* amorphous phase of In-Ga-Zn-O with 2:1:2 cation stoichiometry, O atom (bonded to 3 In and 1 Zn; 2.49 Å from the defect) at an O vacancy (charge +2; the missing O was bonded to 3 In; nearest metals In at 2.3 Å, In at 2.4 Å, In at 2.5 Å, Zn at 3.2 Å and In at 3.4 Å): HSE06 on r2SCAN geometries (remark: such values missed their lab check; a learned potential made the glass; includes a lasting rearrangement of the glass) quadrupole coupling C_Q of ¹⁷O 2.37 MHz
* amorphous In-Zn oxide (In:Zn = 1:1), O atom (neighbours Zn at 2.01 Å (which has 4 O), Zn at 2.04 Å (4 O), In at 2.13 Å (5 O), In at 2.15 Å (5 O); 3.94 Å from the defect) at an O vacancy holding one H (charge +1; as H on metal; the missing O was bonded to 3 In; nearest metals In at 1.9 Å, In at 2.3 Å, In at 2.6 Å, Zn at 3.3 Å and Zn at 3.3 Å): r2SCAN meta-GGA (remark: such values missed their lab check; a learned potential made the glass; includes a lasting rearrangement of the glass) quadrupole coupling C_Q of ¹⁷O 3.10 MHz, field-gradient asymmetry η 0.53
* gallium zinc oxide (amorphous, 1 Ga per 2 Zn), O atom (bonded to 1 Ga and 3 Zn; 3.16 Å from the defect) at an O vacancy holding two H (charge 0; as two H on metals; the missing O was bonded to 4 Zn; nearest metals Zn at 1.6 Å, Zn at 1.8 Å, Zn at 2.3 Å, Zn at 2.6 Å and Zn at 3.4 Å): LAK on r2SCAN geometries (remark: such values missed their lab check; a learned potential made the glass) quadrupole coupling C_Q of ¹⁷O 3.12 MHz
* amorphous phase of In-Ga-Zn-O with 2:3:1 cation stoichiometry, O atom (bonded to 1 In, 1 Ga and 1 Zn; 3.20 Å from the defect) at an O vacancy (charge +2; the missing O was bonded to 2 Ga and 1 Zn; nearest metals Zn at 2.2 Å, In at 2.5 Å, Ga at 2.7 Å, Ga at 3.0 Å and Zn at 3.2 Å): LAK on r2SCAN geometries (remark: such values missed their lab check; a learned potential made the glass) quadrupole coupling C_Q of ¹⁷O 5.64 MHz
* indium zinc oxide (amorphous, 5 In per 1 Zn), O atom (bonded to 3 In; to 4 In without the defect; 1.62 Å from the defect) at interstitial H (charge +1; as a hydroxyl; nearest metals Zn at 2.4 Å, In at 2.6 Å, In at 2.7 Å, In at 2.8 Å and Zn at 2.8 Å): LAK on r2SCAN geometries (remark: such values missed their lab check; a learned potential made the glass) quadrupole coupling C_Q of ¹⁷O 3.64 MHz
* non-crystalline In₂O₃, O atom (bonded to 4 In; 3.32 Å from the defect) at interstitial H (charge -1; as a hydroxyl; nearest metals In at 2.5 Å, In at 2.6 Å, In at 2.8 Å, In at 2.8 Å and In at 3.0 Å): r2SCAN meta-GGA (remark: such values missed their lab check; a learned potential made the glass; it may ionize in a larger cell; metals trap two of the electrons, and in HSE06 such forms are almost never as stable as charge +1; includes a lasting rearrangement of the glass) quadrupole coupling C_Q of ¹⁷O -1.83 MHz, field-gradient asymmetry η 0.71
* indium zinc oxide (amorphous, 1 In per 5 Zn), O atom (bonded to 1 In and 3 Zn; 2.79 Å from the defect) at an O vacancy with one H 4.0 Å away (charge -1; as H on metal; the missing O was bonded to 4 Zn; the metals nearest to the vacant site are In at 1.9 Å, Zn at 2.0 Å, Zn at 2.0 Å, Zn at 2.0 Å and In at 3.2 Å): r2SCAN meta-GGA (remark: such values missed their lab check; a learned potential made the glass; it may ionize in a larger cell; metals trap two of the electrons, and in HSE06 such forms are almost never as stable as charge +1) quadrupole coupling C_Q of ¹⁷O -2.20 MHz, field-gradient asymmetry η 0.89
* indium zinc oxide (amorphous, 2 In per 1 Zn), O atom (bonded to 1 In and 2 Zn; 1.71 Å from the defect) at interstitial H (charge +1; as a hydroxyl; nearest metals Zn at 2.5 Å, In at 2.6 Å, In at 2.6 Å, Zn at 2.7 Å and In at 2.8 Å): r2SCAN meta-GGA (remark: such values missed their lab check; a learned potential made the glass) quadrupole coupling C_Q of ¹⁷O 4.71 MHz, field-gradient asymmetry η 0.40
* amorphous In-Ga oxide (In:Ga = 1:2), O atom (bonded to 3 Ga; 2.69 Å from the defect) at an O vacancy holding one H (charge -1; as H on metal; the missing O was bonded to 3 Ga; nearest metals Ga at 1.6 Å, In at 2.2 Å, Ga at 2.3 Å, Ga at 2.9 Å and Ga at 3.4 Å): r2SCAN meta-GGA (remark: such values missed their lab check; a learned potential made the glass; metals trap two of the electrons, and in HSE06 such forms are almost never as stable as charge +1) quadrupole coupling C_Q of ¹⁷O 5.22 MHz, field-gradient asymmetry η 0.55
* indium gallium oxide (amorphous, 2 In per 1 Ga), O atom (bonded to 2 In and 1 Ga at 1.91 to 2.12 Å), defect-free, quenched sample 5: HSE06 on r2SCAN geometries (remark: such values missed their lab check; a learned potential made the glass) quadrupole coupling C_Q of ¹⁷O 3.24 MHz
* amorphous Ga-Zn oxide (Ga:Zn = 2:1), O atom (bonded to 1 Ga and 2 Zn; to 1 Ga and 3 Zn without the defect; 3.46 Å from the defect) at interstitial H (charge -1; as H on metal; nearest metals Ga at 1.5 Å, Zn at 2.2 Å, Ga at 2.7 Å, Ga at 3.2 Å and Zn at 3.7 Å): HSE06 on r2SCAN geometries (remark: such values missed their lab check; a learned potential made the glass; usually not the lowest form at this charge) quadrupole coupling C_Q of ¹⁷O 4.41 MHz
* amorphous phase of In-Ga-Zn-O with 4:1:1 cation stoichiometry, O atom (bonded to 2 In and 2 Ga; 2.78 Å from the defect) at an O vacancy with one H 4.0 Å away (charge -1; as H on metal; the missing O was bonded to 4 In; the metals nearest to the vacant site are In at 1.7 Å, In at 1.9 Å, In at 2.0 Å, Zn at 3.7 Å and Ga at 3.8 Å): r2SCAN meta-GGA (remark: such values missed their lab check; a learned potential made the glass; metals trap two of the electrons, and in HSE06 such forms are almost never as stable as charge +1) quadrupole coupling C_Q of ¹⁷O 4.20 MHz, field-gradient asymmetry η 0.64
* amorphous phase of In-Ga-Zn-O with 10:1:1 cation stoichiometry, O atom (bonded to 3 In and 1 Zn at 2.08 to 2.22 Å), defect-free, quenched sample 5: HSE06 on r2SCAN geometries (remark: such values missed their lab check; a learned potential made the glass) quadrupole coupling C_Q of ¹⁷O -4.48 MHz
* amorphous phase of In-Ga-Zn-O with 3:2:1 cation stoichiometry, O atom (bonded to 4 In; 3.02 Å from the defect) at an O vacancy holding one H (charge +1; as H on metal; the missing O was bonded to 2 In and 1 Ga; nearest metals Ga at 1.8 Å, In at 2.2 Å, In at 2.3 Å, In at 3.6 Å and Ga at 3.7 Å): LAK on r2SCAN geometries (remark: such values missed their lab check; a learned potential made the glass) quadrupole coupling C_Q of ¹⁷O 1.21 MHz
* InGaZnO₄ (amorphous, quench rate = 3 K/ps), O atom (neighbours Zn at 1.89 Å (which has 4 O), Zn at 1.95 Å (5 O), Zn at 2.05 Å (3 O), In at 2.11 Å (4 O); 2.52 Å from the defect) at an O vacancy holding one H (charge +1; as H on metal; the missing O was bonded to 2 In and 2 Zn; nearest metals Zn at 1.9 Å, In at 2.0 Å, Zn at 2.3 Å, In at 2.4 Å and Ga at 3.4 Å): r2SCAN meta-GGA (remark: such values missed their lab check; a learned potential made the glass) quadrupole coupling C_Q of ¹⁷O -3.30 MHz, field-gradient asymmetry η 0.77
* non-crystalline Ga₂O₃, O atom (bonded to 3 Ga; 3.46 Å from the defect) at interstitial H (charge +1; as a hydroxyl; nearest metals Ga at 2.4 Å, Ga at 2.5 Å, Ga at 3.0 Å, Ga at 3.1 Å and Ga at 3.2 Å): HSE06 on r2SCAN geometries (remark: such values missed their lab check; a learned potential made the glass) quadrupole coupling C_Q of ¹⁷O 5.18 MHz
* amorphous Ga-Zn oxide (Ga:Zn = 1:1), O atom (bonded to 1 Ga and 2 Zn; 3.23 Å from the defect) at an O vacancy holding one H (charge +1; as H on metal; the missing O was bonded to 2 Ga and 1 Zn; nearest metals Ga at 1.8 Å, Ga at 2.7 Å, Zn at 3.0 Å, Zn at 3.5 Å and Ga at 3.6 Å): r2SCAN meta-GGA (remark: such values missed their lab check; a learned potential made the glass) quadrupole coupling C_Q of ¹⁷O 4.97 MHz, field-gradient asymmetry η 0.62
* gallium zinc oxide (amorphous, 1 Ga per 5 Zn), O atom (bonded to 1 Ga and 3 Zn at 1.92 to 2.11 Å), defect-free, quenched sample 6: HSE06 on r2SCAN geometries (remark: such values missed their lab check; a learned potential made the glass) quadrupole coupling C_Q of ¹⁷O -3.02 MHz
* amorphous phase of In-Ga-Zn-O with 1:4:1 cation stoichiometry, O atom (bonded to 3 Ga and 1 Zn; to 2 Ga and 1 Zn without the defect; 2.47 Å from the defect) at interstitial H (charge -1; as H on metal; nearest metals Ga at 1.7 Å, Zn at 1.9 Å, Zn at 2.6 Å, Ga at 3.1 Å and Ga at 3.3 Å): LAK on r2SCAN geometries (remark: such values missed their lab check; a learned potential made the glass; usually not the lowest form at this charge) quadrupole coupling C_Q of ¹⁷O 3.08 MHz
* amorphous Ga-Zn oxide (Ga:Zn = 5:1), O atom (bonded to 2 Ga and 1 Zn; 2.68 Å from the defect) at interstitial H (charge -1; as a hydroxyl; nearest metals Ga at 2.4 Å, Ga at 2.6 Å, Zn at 2.6 Å, Ga at 2.7 Å and Zn at 2.9 Å): r2SCAN meta-GGA (remark: such values missed their lab check; a learned potential made the glass; metals trap two of the electrons; includes a lasting rearrangement of the glass; the sign means little, as η is near 1) quadrupole coupling C_Q of ¹⁷O 4.82 MHz, field-gradient asymmetry η 0.90
* amorphous In-Ga oxide (In:Ga = 1:1), O atom (bonded to 2 In and 2 Ga; 2.54 Å from the defect) at an O vacancy with one H 4.3 Å away (charge -1; as H on metal; the missing O was bonded to 1 In and 2 Ga; the metals nearest to the vacant site are Ga at 1.6 Å, Ga at 1.7 Å, In at 1.8 Å, Ga at 2.7 Å and Ga at 4.2 Å): r2SCAN meta-GGA (remark: such values missed their lab check; a learned potential made the glass; metals trap two of the electrons, and in HSE06 such forms are almost never as stable as charge +1; the sign means little, as η is near 1) quadrupole coupling C_Q of ¹⁷O -2.64 MHz, field-gradient asymmetry η 0.94
* amorphous In-Ga oxide (In:Ga = 1:5), O atom (bonded to 3 Ga at 1.86 to 1.94 Å) (the lower in coupling of 2 such), defect-free, quenched sample 7: HSE06 on r2SCAN geometries (remark: such values missed their lab check; a learned potential made the glass) quadrupole coupling C_Q of ¹⁷O 5.27 MHz
* amorphous phase of In-Ga-Zn-O with 5:1:6 cation stoichiometry, O atom (bonded to 1 In, 1 Ga and 1 Zn; 3.04 Å from the defect) at an O vacancy with one H 2.1 Å away (charge -1; as H on metal; the missing O was bonded to 2 In and 2 Zn; the metals nearest to the vacant site are In at 1.4 Å, Zn at 2.2 Å, Zn at 2.6 Å, Zn at 2.7 Å and In at 2.7 Å): LAK on r2SCAN geometries (remark: such values missed their lab check; a learned potential made the glass; the structure isn't a minimum in HSE06; it may ionize in a larger cell; metals trap two of the electrons, and in HSE06 such forms are almost never as stable as charge +1) quadrupole coupling C_Q of ¹⁷O 4.68 MHz
* amorphous In-Zn oxide (In:Zn = 1:3), O atom (bonded to 2 In and 2 Zn; 3.32 Å from the defect) at interstitial H (charge +1; as a hydroxyl; nearest metals Zn at 2.3 Å, Zn at 2.5 Å, In at 2.8 Å, In at 2.8 Å and In at 3.0 Å): r2SCAN meta-GGA (remark: such values missed their lab check; a learned potential made the glass; includes a lasting rearrangement of the glass) quadrupole coupling C_Q of ¹⁷O 1.58 MHz, field-gradient asymmetry η 0.11
* amorphous phase of In-Ga-Zn-O with 1:3:6 cation stoichiometry, O atom (bonded to 1 In, 1 Ga and 2 Zn at 1.94 to 2.27 Å), defect-free, quenched sample 5: HSE06 on r2SCAN geometries (remark: such values missed their lab check; a learned potential made the glass) quadrupole coupling C_Q of ¹⁷O -2.70 MHz
* amorphous In-Ga-Zn oxide (In:Ga:Zn = 3:1:1), O atom (bonded to 2 In and 1 Ga; 2.41 Å from the defect) at an O vacancy holding one H (charge +1; as H on metal; the missing O was bonded to 3 In and 1 Zn; nearest metals In at 2.1 Å, In at 2.2 Å, Zn at 2.2 Å, In at 2.4 Å and Ga at 2.9 Å): HSE06 on r2SCAN geometries (remark: such values missed their lab check; a learned potential made the glass) quadrupole coupling C_Q of ¹⁷O 6.57 MHz
* amorphous phase of In-Ga-Zn-O with 2:1:3 cation stoichiometry, O atom (bonded to 1 Ga and 3 Zn at 1.87 to 2.20 Å), defect-free, quenched sample 4: r2SCAN meta-GGA (remark: such values missed their lab check; a learned potential made the glass) quadrupole coupling C_Q of ¹⁷O -2.60 MHz, field-gradient asymmetry η 0.78
* amorphous phase of In-Ga-Zn-O with 2:1:1 cation stoichiometry, O atom (bonded to 1 In, 2 Ga and 1 Zn; 3.85 Å from the defect) at interstitial H (charge -1; as H on metal; nearest metals In at 1.8 Å, Ga at 1.9 Å, Ga at 2.7 Å, Ga at 3.2 Å and In at 3.2 Å): HSE06 on r2SCAN geometries (remark: such values missed their lab check; a learned potential made the glass; the structure isn't a minimum in HSE06; usually not the lowest form at this charge; includes a lasting rearrangement of the glass) quadrupole coupling C_Q of ¹⁷O 3.72 MHz
* amorphous phase of In-Ga-Zn-O with 1:1:2 cation stoichiometry, O atom (bonded to 1 In, 1 Ga and 1 Zn; 3.61 Å from the defect) at an O vacancy (charge +2; the missing O was bonded to 4 Zn; nearest metals Zn at 1.9 Å, Zn at 2.2 Å, Zn at 2.4 Å, Zn at 2.7 Å and Zn at 2.9 Å): HSE06 on r2SCAN geometries (remark: such values missed their lab check; a learned potential made the glass) quadrupole coupling C_Q of ¹⁷O 6.10 MHz
* amorphous phase of In-Ga-Zn-O with 1:1:4 cation stoichiometry, O atom (of a hydroxyl; neighbours Ga at 1.87 Å (which has 4 O), Ga at 1.94 Å (5 O); H at 0.990 Å; 0.99 Å from the defect) at interstitial H (charge +1; as a hydroxyl; nearest metals Zn at 2.3 Å, Ga at 2.4 Å, Zn at 2.5 Å, Ga at 2.6 Å and Zn at 3.1 Å): r2SCAN meta-GGA (remark: such values missed their lab check; a learned potential made the glass; includes a lasting rearrangement of the glass) quadrupole coupling C_Q of ¹⁷O 7.39 MHz, field-gradient asymmetry η 0.59
* amorphous In-Ga oxide (In:Ga = 3:1), O atom (bonded to 4 In; 2.80 Å from the defect) at an O vacancy holding two H (charge +2; as one H on metal and a hydroxyl; the missing O was bonded to 4 In; nearest metals In at 2.2 Å, In at 2.2 Å, In at 2.2 Å, In at 2.7 Å and In at 3.8 Å): r2SCAN meta-GGA (remark: such values missed their lab check; a learned potential made the glass) quadrupole coupling C_Q of ¹⁷O 1.45 MHz, field-gradient asymmetry η 0.34